Co2AgAl [P3m1], +1% uniaxial strain along [1-100] / rMS-RPBEl / magnetic moment: 0.87 μB/atom
MnAl2 [P6/mmm, #191] / LDA+SOC (remark: not the ground state) / magnetic moment: 0.60 μB/atom
GdSnO [P4/nmm] / LDA / magnetic moment: 2.32 μB/atom
TiFe2Co2Au [Imm2], +2% biaxial strain in the (001) plane, other dimensions held / rev-vdW-DF2 (remark: doubtful) / magnetic moment: 1.09 μB/atom